According to r2SCAN+U, RbLiPuBr5 [C2/c, monoclinic] has an occupied Br 4p band centre relative to the VBM of -1.91 eV.
According to r2SCAN, NbMnP2 [Pnma, orthorhombic] has an elastic tensor component C44 of 106 GPa, an elastic tensor component C55 of 80.2 GPa and an elastic tensor component C66 of 135 GPa.
According to r2SCAN+rVV10, CsCaInBr6 [P312, trigonal] has an electron effective mass for density of states calculations of 0.80 m0, an effective density of states in the conduction band at 300 K of 1.8e+19 per cm³, an E_CB2 − E_CB1 of 2.59 eV, an effective hole mass of 11 m0, a m*_DOS,h of 18 m0 and an effective density of states for holes at T = 300 K of 1.8e+21 per cm³.
According to r2SCAN, Y3AgIn3 [C2/m, monoclinic] has a 4d-projected local density of states at the Fermi level per eV per yttrium atom of 0.94, a 4d-projected local density of states at the Fermi level per eV per silver atom of 0.069, a 5s-projected local density of states at the Fermi level per eV per indium atom of 0.017 and a 5p-projected local density of states at the Fermi level per eV per indium atom of 0.32.